Simulation summary

Within r2SCAN meta-GGA, w-Al0.67Sc0.33N:Ga with Ga at 50% of cation sites (fully relaxed, single Ga24Sc16Al8N48 SQS) is found to have an a-axis lattice constant of 3.292 Å and a cell parameter c of 5.169 Å.
Within r²SCAN+rVV10, CaZrO3 perovskite (biaxially strained (111) film, ε = 0%, space group P21/c, pseudo-cubic frame with a ≤ b ≤ c) (remark: not checked against measurements) is found to have an a-axis lattice constant of 3.979 Å, a b of 4.024 Å, a unit-cell edge length c of 4.024 Å, a volume per formula unit of 64.43 Å³, a mean angle subtended at a shared anion by adjacent octahedral cations of 145.3 degrees and a maximum deviation of the cell angles from 90° of 0.7 degrees.
Within DFT-LDA, cubic rocksalt (B1) AlN with 4.17% boron substitution on the cation sublattice (fully relaxed, single Al46B2N48 SQS) (remark: not checked against measurements) is found to have an a-axis lattice constant of 4.014 Å.
bulk rock-salt VN (free of mechanical stress) was studied in r²SCAN+rVV10 (remark: not checked against measurements), where its lattice constant a equals 4.097 Å.